Relaxed structures from a DFT study of these cases:
- bis(cyclopentadienyl)nickel adsorbed on bare TiN(100)
- the reaction NiCp2 → Ni(C5H5)* + C5H5* (NiCp2 = bis(cyclopentadienyl)nickel) on bare TiN(100)
- the reaction NiCp2 → C10H9Ni* + H* (by C-H scission, with the H going to the surface's N; NiCp2 = bis(cyclopentadienyl)nickel) on bare TiN(100)

They can include metastable forms and reference structures, such as a clean host or a free molecule. Learned potentials proposed many of the starting structures, and made any amorphous part.

A slab (C10H10N52NiTi52, net moment 1.6 μB), relaxed in r2SCAN+rVV10 with the first 52 atoms held:
125
Lattice="10.77 0 0 0 10.77 0 0 0 27.5" pbc="T T F"
N 0 0 6
Ti 2.071 0.414 6
N 4.142 0.828 6
Ti 6.214 1.243 6
N 8.285 1.657 6
Ti 10.356 2.071 6
N 1.657 2.485 6
Ti 3.728 2.9 6
N 5.799 3.314 6
Ti 7.87 3.728 6
N 9.942 4.142 6
Ti 1.243 4.557 6
N 3.314 4.971 6
Ti 5.385 5.385 6
N 7.456 5.799 6
Ti 9.527 6.214 6
N 0.828 6.628 6
Ti 2.9 7.042 6
N 4.971 7.456 6
Ti 7.042 7.87 6
N 9.113 8.285 6
Ti 0.414 8.699 6
N 2.485 9.113 6
Ti 4.557 9.527 6
N 6.628 9.942 6
Ti 8.699 10.356 6
Ti 0 0 8.112
N 2.071 0.414 8.112
Ti 4.142 0.828 8.112
N 6.214 1.243 8.112
Ti 8.285 1.657 8.112
N 10.356 2.071 8.112
Ti 1.657 2.485 8.112
N 3.728 2.9 8.112
Ti 5.799 3.314 8.112
N 7.87 3.728 8.112
Ti 9.942 4.142 8.112
N 1.243 4.557 8.112
Ti 3.314 4.971 8.112
N 5.385 5.385 8.112
Ti 7.456 5.799 8.112
N 9.527 6.214 8.112
Ti 0.828 6.628 8.112
N 2.9 7.042 8.112
Ti 4.971 7.456 8.112
N 7.042 7.87 8.112
Ti 9.113 8.285 8.112
N 0.414 8.699 8.112
Ti 2.485 9.113 8.112
N 4.557 9.527 8.112
Ti 6.628 9.942 8.112
N 8.699 10.356 8.112
N -0.001 -0.001 10.242
Ti 2.073 0.414 10.227
N 4.144 0.828 10.243
Ti 6.215 1.238 10.231
N 8.284 1.656 10.243
Ti 10.355 2.07 10.227
N 1.657 2.486 10.242
Ti 3.729 2.902 10.227
N 5.8 3.314 10.243
Ti 7.869 3.729 10.227
N 9.94 4.143 10.242
Ti 1.242 4.558 10.227
N 3.314 4.972 10.243
Ti 5.386 5.39 10.234
N 7.456 5.799 10.243
Ti 9.524 6.216 10.233
N 0.828 6.628 10.243
Ti 2.902 7.043 10.23
N 4.971 7.456 10.244
Ti 7.041 7.872 10.213
N 9.113 8.285 10.243
Ti 0.412 8.698 10.228
N 2.486 9.113 10.242
Ti 4.562 9.525 10.234
N 6.628 9.941 10.244
Ti 8.695 10.352 10.234
Ti 4.145 0.829 12.237
Ti 8.283 1.655 12.238
Ti 1.657 2.486 12.237
Ti 5.801 3.315 12.238
Ti 9.939 4.142 12.237
Ti 3.314 4.974 12.239
Ti 7.455 5.807 12.248
Ti 0.826 6.63 12.239
Ti 2.486 9.112 12.237
Ti 0.001 10.768 12.236
Ti 4.982 7.458 12.255
N 7.044 7.865 12.296
Ti 9.103 8.283 12.252
Ti 6.629 9.93 12.262
N 2.071 0.415 12.393
N 6.213 1.244 12.401
N 10.357 2.071 12.393
N 3.727 2.9 12.393
N 7.871 3.727 12.397
N 1.242 4.556 12.393
N 5.383 5.381 12.388
N 9.531 6.211 12.389
N 2.898 7.043 12.399
N 0.415 8.7 12.399
N 4.55 9.531 12.381
N 8.703 10.361 12.383
C 5.784 8.076 15.116
H 4.707 8.176 15.13
C 8.028 8.595 15.148
C 6.719 9.15 15.066
H 6.475 10.206 15.068
C 6.515 6.86 15.22
C 7.902 7.18 15.239
H 8.951 9.156 15.18
H 6.089 5.87 15.288
H 8.717 6.476 15.321
Ni 6.945 8.061 16.98
H 5.979 10.25 18.615
H 4.619 7.93 18.707
C 5.692 8.038 18.743
C 6.411 9.264 18.693
H 8.605 9.677 18.728
C 6.635 6.979 18.836
C 7.936 7.549 18.842
C 7.798 8.961 18.754
H 6.404 5.926 18.88
H 8.867 7.005 18.892

A slab (C10H10N52NiTi52), relaxed in r2SCAN+rVV10 with the first 52 atoms held:
125
Lattice="10.77 0 0 0 10.77 0 0 0 27.5" pbc="T T F"
N 0 0 6
Ti 2.071 0.414 6
N 4.142 0.828 6
Ti 6.214 1.243 6
N 8.285 1.657 6
Ti 10.356 2.071 6
N 1.657 2.485 6
Ti 3.728 2.9 6
N 5.799 3.314 6
Ti 7.87 3.728 6
N 9.942 4.142 6
Ti 1.243 4.557 6
N 3.314 4.971 6
Ti 5.385 5.385 6
N 7.456 5.799 6
Ti 9.527 6.214 6
N 0.828 6.628 6
Ti 2.9 7.042 6
N 4.971 7.456 6
Ti 7.042 7.87 6
N 9.113 8.285 6
Ti 0.414 8.699 6
N 2.485 9.113 6
Ti 4.557 9.527 6
N 6.628 9.942 6
Ti 8.699 10.356 6
Ti 0 0 8.112
N 2.071 0.414 8.112
Ti 4.142 0.828 8.112
N 6.214 1.243 8.112
Ti 8.285 1.657 8.112
N 10.356 2.071 8.112
Ti 1.657 2.485 8.112
N 3.728 2.9 8.112
Ti 5.799 3.314 8.112
N 7.87 3.728 8.112
Ti 9.942 4.142 8.112
N 1.243 4.557 8.112
Ti 3.314 4.971 8.112
N 5.385 5.385 8.112
Ti 7.456 5.799 8.112
N 9.527 6.214 8.112
Ti 0.828 6.628 8.112
N 2.9 7.042 8.112
Ti 4.971 7.456 8.112
N 7.042 7.87 8.112
Ti 9.113 8.285 8.112
N 0.414 8.699 8.112
Ti 2.485 9.113 8.112
N 4.557 9.527 8.112
Ti 6.628 9.942 8.112
N 8.699 10.356 8.112
N 10.768 0.001 10.24
Ti 2.085 0.394 10.224
Ti 6.215 1.214 10.224
N 8.281 1.655 10.241
Ti 10.35 2.074 10.231
N 1.656 2.482 10.24
Ti 3.728 2.9 10.22
N 5.8 3.309 10.241
Ti 7.87 3.719 10.231
N 9.939 4.14 10.239
Ti 1.239 4.56 10.222
N 3.312 4.976 10.24
Ti 5.386 5.386 10.221
N 7.454 5.803 10.243
Ti 9.524 6.207 10.228
N 0.828 6.63 10.239
Ti 2.898 7.066 10.239
Ti 7.028 7.898 10.232
N 9.113 8.284 10.238
Ti 0.422 8.701 10.217
Ti 4.568 9.531 10.245
Ti 8.674 10.356 10.216
N 4.143 0.83 10.259
N 4.969 7.455 10.255
N 2.491 9.116 10.26
N 6.628 9.939 10.282
Ti 0.003 0.009 12.225
Ti 1.648 2.485 12.233
Ti 5.8 3.331 12.236
Ti 9.938 4.137 12.239
Ti 3.306 4.96 12.235
Ti 7.464 5.791 12.237
Ti 0.825 6.622 12.233
Ti 9.108 8.284 12.223
N 2.055 0.434 12.348
Ti 4.145 0.888 12.281
N 6.202 1.25 12.313
Ti 8.267 1.648 12.254
Ti 4.978 7.408 12.26
N 0.397 8.698 12.343
N 4.571 9.512 12.288
N 8.729 10.357 12.293
N 10.352 2.069 12.393
N 3.724 2.903 12.392
N 7.865 3.725 12.392
N 1.238 4.558 12.384
N 5.385 5.381 12.396
N 9.526 6.211 12.388
N 2.896 7.03 12.378
N 7.049 7.863 12.38
Ti 2.484 9.125 12.374
Ti 6.631 9.927 12.533
Ni 4.379 9.667 14.11
H 1.711 8.784 14.204
H 8.322 9.454 14.722
H 8.187 1.359 14.826
C 2.501 9.227 14.846
C 7.405 10.026 14.785
C 7.36 0.67 15.001
H 1.528 0.451 15.263
C 6.167 9.492 15.269
C 6.127 1.007 15.536
H 3.407 7.281 15.545
H 6.031 8.452 15.543
C 2.022 10.342 15.656
C 5.365 10.583 15.736
H 5.795 2.006 15.79
C 3.065 8.276 15.8
H 4.527 10.497 16.415
C 2.322 10.088 16.974
C 2.97 8.818 17.066
H 2.138 10.754 17.806
H 3.34 8.371 17.978

A slab (C10H10N52NiTi52, net moment 1.6 μB), relaxed in r2SCAN+rVV10 with the first 52 atoms held:
125
Lattice="10.77 0 0 0 10.77 0 0 0 27.5" pbc="T T F"
N 0 0 6
Ti 2.071 0.414 6
N 4.142 0.828 6
Ti 6.214 1.243 6
N 8.285 1.657 6
Ti 10.356 2.071 6
N 1.657 2.485 6
Ti 3.728 2.9 6
N 5.799 3.314 6
Ti 7.87 3.728 6
N 9.942 4.142 6
Ti 1.243 4.557 6
N 3.314 4.971 6
Ti 5.385 5.385 6
N 7.456 5.799 6
Ti 9.527 6.214 6
N 0.828 6.628 6
Ti 2.9 7.042 6
N 4.971 7.456 6
Ti 7.042 7.87 6
N 9.113 8.285 6
Ti 0.414 8.699 6
N 2.485 9.113 6
Ti 4.557 9.527 6
N 6.628 9.942 6
Ti 8.699 10.356 6
Ti 0 0 8.112
N 2.071 0.414 8.112
Ti 4.142 0.828 8.112
N 6.214 1.243 8.112
Ti 8.285 1.657 8.112
N 10.356 2.071 8.112
Ti 1.657 2.485 8.112
N 3.728 2.9 8.112
Ti 5.799 3.314 8.112
N 7.87 3.728 8.112
Ti 9.942 4.142 8.112
N 1.243 4.557 8.112
Ti 3.314 4.971 8.112
N 5.385 5.385 8.112
Ti 7.456 5.799 8.112
N 9.527 6.214 8.112
Ti 0.828 6.628 8.112
N 2.9 7.042 8.112
Ti 4.971 7.456 8.112
N 7.042 7.87 8.112
Ti 9.113 8.285 8.112
N 0.414 8.699 8.112
Ti 2.485 9.113 8.112
N 4.557 9.527 8.112
Ti 6.628 9.942 8.112
N 8.699 10.356 8.112
N 0 0 10.243
Ti 2.069 0.413 10.228
N 4.143 0.828 10.242
Ti 6.219 1.24 10.234
N 8.285 1.657 10.244
Ti 10.352 2.067 10.234
N 1.656 2.484 10.242
Ti 3.73 2.899 10.226
N 5.8 3.313 10.243
Ti 7.872 3.724 10.231
N 9.941 4.141 10.243
Ti 1.241 4.555 10.227
N 3.314 4.971 10.242
Ti 5.386 5.387 10.227
N 7.456 5.799 10.243
Ti 9.526 6.214 10.228
N 0.827 6.628 10.243
Ti 2.899 7.043 10.228
N 4.971 7.458 10.243
Ti 7.043 7.875 10.234
N 9.113 8.284 10.243
Ti 0.411 8.701 10.233
N 2.485 9.114 10.243
Ti 4.56 9.529 10.231
N 6.628 9.942 10.244
Ti 8.698 10.357 10.213
Ti 4.144 0.827 12.237
Ti 1.657 2.483 12.236
Ti 5.801 3.314 12.237
Ti 9.939 4.14 12.239
Ti 3.314 4.971 12.237
Ti 7.458 5.801 12.238
Ti 0.825 6.628 12.238
Ti 4.971 7.46 12.239
Ti 9.112 8.292 12.249
Ti 2.483 9.116 12.239
Ti 8.287 1.646 12.261
Ti 6.639 9.944 12.258
N 8.703 10.352 12.295
Ti 10.761 10.768 12.25
N 2.072 0.416 12.398
N 6.207 1.247 12.381
N 10.359 2.076 12.384
N 3.728 2.901 12.393
N 7.869 3.729 12.4
N 1.243 4.557 12.393
N 5.384 5.386 12.393
N 9.527 6.212 12.398
N 2.899 7.042 12.393
N 7.04 7.866 12.387
N 0.418 8.696 12.389
N 4.555 9.528 12.4
C 8.233 0.821 15.07
H 7.877 1.843 15.072
H 6.334 10.408 15.104
C 7.416 10.423 15.093
C 9.591 0.407 15.167
H 10.449 1.063 15.208
C 8.271 9.291 15.201
C 9.616 9.756 15.244
H 7.95 8.261 15.263
H 10.498 9.14 15.331
Ni 8.56 10.525 16.976
H 7.357 1.823 18.612
C 7.889 0.888 18.69
H 10.028 1.53 18.743
H 6.248 10.143 18.683
C 7.304 10.364 18.727
C 9.301 0.733 18.76
C 8.353 9.409 18.822
C 9.587 10.113 18.843
H 8.234 8.337 18.859
H 10.569 9.67 18.898

A slab (C10H10N52NiTi52, net moment 1.6 μB), relaxed in r2SCAN+rVV10 with the first 52 atoms held:
125
Lattice="10.77 0 0 0 10.77 0 0 0 27.5" pbc="T T F"
N 0 0 6
Ti 2.071 0.414 6
N 4.142 0.828 6
Ti 6.214 1.243 6
N 8.285 1.657 6
Ti 10.356 2.071 6
N 1.657 2.485 6
Ti 3.728 2.9 6
N 5.799 3.314 6
Ti 7.87 3.728 6
N 9.942 4.142 6
Ti 1.243 4.557 6
N 3.314 4.971 6
Ti 5.385 5.385 6
N 7.456 5.799 6
Ti 9.527 6.214 6
N 0.828 6.628 6
Ti 2.9 7.042 6
N 4.971 7.456 6
Ti 7.042 7.87 6
N 9.113 8.285 6
Ti 0.414 8.699 6
N 2.485 9.113 6
Ti 4.557 9.527 6
N 6.628 9.942 6
Ti 8.699 10.356 6
Ti 0 0 8.112
N 2.071 0.414 8.112
Ti 4.142 0.828 8.112
N 6.214 1.243 8.112
Ti 8.285 1.657 8.112
N 10.356 2.071 8.112
Ti 1.657 2.485 8.112
N 3.728 2.9 8.112
Ti 5.799 3.314 8.112
N 7.87 3.728 8.112
Ti 9.942 4.142 8.112
N 1.243 4.557 8.112
Ti 3.314 4.971 8.112
N 5.385 5.385 8.112
Ti 7.456 5.799 8.112
N 9.527 6.214 8.112
Ti 0.828 6.628 8.112
N 2.9 7.042 8.112
Ti 4.971 7.456 8.112
N 7.042 7.87 8.112
Ti 9.113 8.285 8.112
N 0.414 8.699 8.112
Ti 2.485 9.113 8.112
N 4.557 9.527 8.112
Ti 6.628 9.942 8.112
N 8.699 10.356 8.112
N 0 0 10.243
Ti 2.068 0.412 10.234
N 4.142 0.827 10.242
Ti 6.215 1.242 10.227
N 8.286 1.656 10.242
Ti 10.357 2.068 10.229
N 1.656 2.485 10.243
Ti 3.727 2.899 10.227
N 5.799 3.314 10.242
Ti 7.871 3.73 10.226
N 9.942 4.143 10.242
Ti 1.242 4.558 10.229
N 3.313 4.971 10.243
Ti 5.383 5.386 10.227
N 7.456 5.801 10.243
Ti 9.529 6.22 10.234
N 0.828 6.628 10.243
Ti 2.896 7.043 10.233
N 4.971 7.457 10.243
Ti 7.047 7.872 10.232
N 9.113 8.285 10.245
Ti 0.412 8.699 10.213
N 2.486 9.113 10.243
Ti 4.556 9.526 10.227
N 6.629 9.941 10.243
Ti 8.703 10.351 10.234
Ti 4.143 0.826 12.237
Ti 8.286 1.658 12.236
Ti 1.654 2.483 12.239
Ti 5.799 3.314 12.237
Ti 9.943 4.143 12.237
Ti 3.311 4.971 12.238
Ti 7.456 5.802 12.238
Ti 4.969 7.458 12.238
Ti 2.478 9.112 12.247
Ti 6.629 9.94 12.238
Ti 0.827 6.637 12.252
Ti 9.125 8.287 12.265
N 0.42 8.699 12.297
Ti 0.002 10.76 12.255
N 2.074 0.417 12.389
N 6.213 1.244 12.393
N 10.354 2.072 12.399
N 3.728 2.9 12.393
N 7.869 3.728 12.393
N 1.242 4.555 12.399
N 5.384 5.385 12.393
N 9.524 6.207 12.382
N 2.903 7.04 12.389
N 7.04 7.87 12.401
N 4.558 9.528 12.397
N 8.693 10.36 12.38
H 8.767 8.305 15.043
C 0.081 7.491 15.144
C 9.836 8.485 15.051
C 10.468 9.761 15.119
H 9.961 10.716 15.131
H 10.686 6.423 15.168
C 1.1 9.553 15.238
H 2.298 7.667 15.342
C 1.336 8.149 15.254
H 1.849 10.327 15.316
Ni 0.138 8.685 16.986
H 8.491 8.611 18.587
H 10.003 0.062 18.716
H 10.13 6.482 18.714
C 10.431 7.518 18.749
C 9.565 8.642 18.681
C 10.364 9.816 18.749
H 1.883 7.388 18.928
C 0.995 7.997 18.864
C 0.954 9.416 18.865
H 1.805 10.076 18.931

A slab (C10H10N52NiTi52, net moment 1.6 μB), relaxed in r2SCAN+rVV10 with the first 52 atoms held:
125
Lattice="10.77 0 0 0 10.77 0 0 0 27.5" pbc="T T F"
N 0 0 6
Ti 2.071 0.414 6
N 4.142 0.828 6
Ti 6.214 1.243 6
N 8.285 1.657 6
Ti 10.356 2.071 6
N 1.657 2.485 6
Ti 3.728 2.9 6
N 5.799 3.314 6
Ti 7.87 3.728 6
N 9.942 4.142 6
Ti 1.243 4.557 6
N 3.314 4.971 6
Ti 5.385 5.385 6
N 7.456 5.799 6
Ti 9.527 6.214 6
N 0.828 6.628 6
Ti 2.9 7.042 6
N 4.971 7.456 6
Ti 7.042 7.87 6
N 9.113 8.285 6
Ti 0.414 8.699 6
N 2.485 9.113 6
Ti 4.557 9.527 6
N 6.628 9.942 6
Ti 8.699 10.356 6
Ti 0 0 8.112
N 2.071 0.414 8.112
Ti 4.142 0.828 8.112
N 6.214 1.243 8.112
Ti 8.285 1.657 8.112
N 10.356 2.071 8.112
Ti 1.657 2.485 8.112
N 3.728 2.9 8.112
Ti 5.799 3.314 8.112
N 7.87 3.728 8.112
Ti 9.942 4.142 8.112
N 1.243 4.557 8.112
Ti 3.314 4.971 8.112
N 5.385 5.385 8.112
Ti 7.456 5.799 8.112
N 9.527 6.214 8.112
Ti 0.828 6.628 8.112
N 2.9 7.042 8.112
Ti 4.971 7.456 8.112
N 7.042 7.87 8.112
Ti 9.113 8.285 8.112
N 0.414 8.699 8.112
Ti 2.485 9.113 8.112
N 4.557 9.527 8.112
Ti 6.628 9.942 8.112
N 8.699 10.356 8.112
N 0 -0.001 10.243
Ti 2.073 0.413 10.227
N 4.144 0.828 10.243
Ti 6.215 1.24 10.231
N 8.285 1.656 10.242
Ti 10.355 2.07 10.227
N 1.657 2.486 10.242
Ti 3.73 2.901 10.227
N 5.8 3.314 10.243
Ti 7.869 3.73 10.228
N 9.94 4.143 10.242
Ti 1.242 4.558 10.227
N 3.314 4.972 10.243
Ti 5.387 5.388 10.234
N 7.456 5.799 10.243
Ti 9.523 6.217 10.234
N 0.827 6.628 10.243
Ti 2.9 7.043 10.228
N 4.971 7.456 10.243
Ti 7.043 7.872 10.213
N 9.113 8.285 10.244
Ti 0.41 8.698 10.231
N 2.486 9.113 10.243
Ti 4.562 9.526 10.234
N 6.628 9.941 10.244
Ti 8.696 10.351 10.234
Ti 4.146 0.828 12.238
Ti 8.284 1.656 12.237
Ti 1.657 2.486 12.237
Ti 5.802 3.316 12.238
Ti 9.939 4.142 12.236
Ti 3.314 4.974 12.238
Ti 0.826 6.63 12.239
Ti 4.979 7.458 12.25
Ti 2.487 9.112 12.237
Ti 0 10.768 12.237
Ti 7.454 5.808 12.25
N 7.039 7.867 12.295
Ti 9.102 8.283 12.26
Ti 6.63 9.931 12.258
N 2.072 0.415 12.393
N 6.214 1.244 12.4
N 10.357 2.071 12.393
N 3.728 2.9 12.393
N 7.872 3.727 12.398
N 1.243 4.556 12.393
N 5.383 5.382 12.389
N 9.531 6.21 12.385
N 2.898 7.042 12.398
N 0.415 8.7 12.4
N 4.552 9.53 12.386
N 8.703 10.362 12.381
C 8.248 8.338 15.079
H 9.27 8.693 15.088
C 7.08 9.156 15.091
H 7.065 10.238 15.101
H 8.487 6.122 15.221
C 6.411 6.956 15.238
C 7.832 6.98 15.175
C 5.946 8.301 15.189
H 4.917 8.623 15.242
H 5.794 6.074 15.321
Ni 7.164 8.015 16.977
H 9.363 8.918 18.638
C 8.359 8.529 18.705
C 7.164 9.298 18.717
H 7.101 10.374 18.662
H 8.681 6.32 18.789
C 6.581 7.077 18.85
C 7.998 7.156 18.786
C 6.065 8.401 18.806
H 5.022 8.676 18.828
H 5.998 6.171 18.908

A slab (C10H10N52NiTi52), relaxed in r2SCAN+rVV10 with the first 52 atoms held:
125
Lattice="10.77 0 0 0 10.77 0 0 0 27.5" pbc="T T F"
N 0 0 6
Ti 2.071 0.414 6
N 4.142 0.828 6
Ti 6.213 1.243 6
N 8.285 1.657 6
Ti 10.356 2.071 6
N 1.657 2.485 6
Ti 3.728 2.9 6
N 5.799 3.314 6
Ti 7.87 3.728 6
N 9.941 4.142 6
Ti 1.243 4.557 6
N 3.314 4.971 6
Ti 5.385 5.385 6
N 7.456 5.799 6
Ti 9.527 6.213 6
N 0.828 6.628 6
Ti 2.9 7.042 6
N 4.971 7.456 6
Ti 7.042 7.87 6
N 9.113 8.285 6
Ti 0.414 8.699 6
N 2.485 9.113 6
Ti 4.557 9.527 6
N 6.628 9.941 6
Ti 8.699 10.356 6
Ti 0 0 8.112
N 2.071 0.414 8.112
Ti 4.142 0.828 8.112
N 6.213 1.243 8.112
Ti 8.285 1.657 8.112
N 10.356 2.071 8.112
Ti 1.657 2.485 8.112
N 3.728 2.9 8.112
Ti 5.799 3.314 8.112
N 7.87 3.728 8.112
Ti 9.941 4.142 8.112
N 1.243 4.557 8.112
Ti 3.314 4.971 8.112
N 5.385 5.385 8.112
Ti 7.456 5.799 8.112
N 9.527 6.213 8.112
Ti 0.828 6.628 8.112
N 2.9 7.042 8.112
Ti 4.971 7.456 8.112
N 7.042 7.87 8.112
Ti 9.113 8.285 8.112
N 0.414 8.699 8.112
Ti 2.485 9.113 8.112
N 4.557 9.527 8.112
Ti 6.628 9.941 8.112
N 8.699 10.356 8.112
N -0.001 0 10.243
Ti 2.078 0.418 10.227
Ti 6.212 1.247 10.19
Ti 10.349 2.065 10.222
N 1.658 2.485 10.243
Ti 3.741 2.892 10.236
Ti 7.865 3.722 10.243
Ti 1.24 4.558 10.236
N 3.315 4.969 10.243
Ti 5.385 5.375 10.219
Ti 9.525 6.211 10.227
Ti 2.903 7.045 10.22
N 4.973 7.458 10.242
Ti 7.045 7.871 10.233
Ti 0.408 8.696 10.235
N 2.486 9.116 10.244
Ti 4.562 9.541 10.235
Ti 8.688 10.366 10.228
N 4.143 0.829 10.25
N 8.282 1.658 10.252
N 5.8 3.313 10.253
N 9.941 4.138 10.261
N 7.454 5.797 10.264
N 0.831 6.629 10.257
N 9.11 8.288 10.261
N 6.628 9.942 10.251
Ti 10.768 0.01 12.237
N 6.211 1.232 12.21
Ti 1.665 2.483 12.237
Ti 3.325 4.965 12.236
N 9.533 6.215 12.231
Ti 4.969 7.465 12.235
Ti 2.486 9.126 12.238
Ti 4.166 0.834 12.291
Ti 8.254 1.649 12.299
Ti 5.806 3.283 12.309
N 7.871 3.73 12.348
Ti 9.943 4.098 12.281
Ti 7.418 5.789 12.291
Ti 0.871 6.634 12.276
Ti 9.099 8.319 12.283
Ti 6.619 9.962 12.285
N 2.072 0.416 12.397
N 10.356 2.074 12.404
N 3.717 2.907 12.368
N 1.252 4.552 12.376
N 5.389 5.384 12.401
N 2.899 7.044 12.399
N 7.029 7.879 12.376
N 0.42 8.708 12.376
N 4.55 9.52 12.37
N 8.709 10.345 12.372
Ni 9.48 6.208 14.034
C 7.323 1.836 14.843
C 6.056 2.481 14.806
C 5.058 1.477 14.9
H 8.28 2.338 14.943
H 5.889 3.55 14.921
C 5.705 0.225 14.99
C 7.098 0.446 14.958
H 3.996 1.656 15.019
H 5.216 10.041 15.129
H 7.864 10.461 15.077
H 1.244 6.366 15.49
H 10.617 4.064 15.629
C 10.199 5.06 15.646
C 0.169 6.28 15.567
C 10.017 7.361 15.699
H 10.272 8.41 15.709
C 8.823 5.389 15.828
C 8.71 6.812 15.86
H 8.015 4.684 15.954
H 7.8 7.374 16.003

A slab (C10H10N52NiTi52), relaxed in r2SCAN+rVV10 with the first 52 atoms held:
125
Lattice="10.77 0 0 0 10.77 0 0 0 27.5" pbc="T T F"
N 0 0 6
Ti 2.071 0.414 6
N 4.142 0.828 6
Ti 6.214 1.243 6
N 8.285 1.657 6
Ti 10.356 2.071 6
N 1.657 2.485 6
Ti 3.728 2.9 6
N 5.799 3.314 6
Ti 7.87 3.728 6
N 9.942 4.142 6
Ti 1.243 4.557 6
N 3.314 4.971 6
Ti 5.385 5.385 6
N 7.456 5.799 6
Ti 9.527 6.214 6
N 0.828 6.628 6
Ti 2.9 7.042 6
N 4.971 7.456 6
Ti 7.042 7.87 6
N 9.113 8.285 6
Ti 0.414 8.699 6
N 2.485 9.113 6
Ti 4.557 9.527 6
N 6.628 9.942 6
Ti 8.699 10.356 6
Ti 0 0 8.112
N 2.071 0.414 8.112
Ti 4.142 0.828 8.112
N 6.214 1.243 8.112
Ti 8.285 1.657 8.112
N 10.356 2.071 8.112
Ti 1.657 2.485 8.112
N 3.728 2.9 8.112
Ti 5.799 3.314 8.112
N 7.87 3.728 8.112
Ti 9.942 4.142 8.112
N 1.243 4.557 8.112
Ti 3.314 4.971 8.112
N 5.385 5.385 8.112
Ti 7.456 5.799 8.112
N 9.527 6.214 8.112
Ti 0.828 6.628 8.112
N 2.9 7.042 8.112
Ti 4.971 7.456 8.112
N 7.042 7.87 8.112
Ti 9.113 8.285 8.112
N 0.414 8.699 8.112
Ti 2.485 9.113 8.112
N 4.557 9.527 8.112
Ti 6.628 9.942 8.112
N 8.699 10.356 8.112
N 10.768 -0.001 10.242
Ti 2.078 0.417 10.227
N 4.143 0.828 10.249
Ti 6.213 1.244 10.191
Ti 10.347 2.064 10.219
N 1.657 2.484 10.243
Ti 3.739 2.892 10.234
Ti 7.869 3.722 10.24
Ti 1.238 4.558 10.235
N 3.316 4.968 10.242
Ti 5.387 5.376 10.219
Ti 9.525 6.211 10.225
Ti 2.905 7.045 10.22
N 4.974 7.458 10.243
Ti 7.046 7.873 10.237
Ti 0.407 8.695 10.237
N 2.487 9.115 10.243
Ti 4.565 9.539 10.235
Ti 8.686 10.365 10.23
N 8.282 1.657 10.251
N 5.8 3.313 10.252
N 9.941 4.138 10.265
N 7.455 5.797 10.263
N 0.831 6.628 10.257
N 9.11 8.289 10.258
N 6.628 9.942 10.253
Ti 0.001 0.008 12.236
N 6.201 1.241 12.209
Ti 1.665 2.482 12.237
Ti 3.327 4.964 12.235
N 9.532 6.216 12.231
Ti 4.971 7.464 12.237
Ti 2.485 9.123 12.236
Ti 4.164 0.833 12.284
Ti 8.253 1.646 12.306
Ti 5.804 3.286 12.296
N 7.871 3.726 12.343
Ti 9.94 4.102 12.293
Ti 7.421 5.785 12.289
Ti 0.871 6.63 12.276
Ti 9.1 8.326 12.278
Ti 6.618 9.966 12.296
N 2.072 0.414 12.397
N 10.356 2.074 12.4
N 3.716 2.905 12.367
N 1.254 4.55 12.375
N 5.391 5.384 12.403
N 2.9 7.043 12.398
N 7.033 7.879 12.38
N 0.421 8.707 12.375
N 4.551 9.519 12.37
N 8.71 10.348 12.374
Ni 9.493 6.184 14.034
C 7.445 1.472 14.802
C 6.795 0.211 14.875
H 8.512 1.642 14.924
C 6.442 2.476 14.863
C 5.404 0.442 14.976
C 5.188 1.837 14.97
H 6.628 3.541 14.956
H 7.288 10.022 14.999
H 4.235 2.331 15.093
H 4.648 10.451 15.116
H 1.007 7.366 15.43
H 9.508 8.815 15.352
C 0.004 6.976 15.529
C 9.57 7.743 15.48
C 8.477 6.861 15.729
C 10.423 5.623 15.81
H 7.437 7.145 15.784
H 0.343 4.802 15.934
C 9.003 5.549 15.935
H 8.434 4.665 16.177
